Calculated properties

[PET-OMat-S (machine-learned potential)] NbPd2 in #71, -3% (100) biaxial strain, out-of-plane dimension fixed: lowest optical phonon frequency at Γ (imaginary shown as negative) = 148.5 cm^-1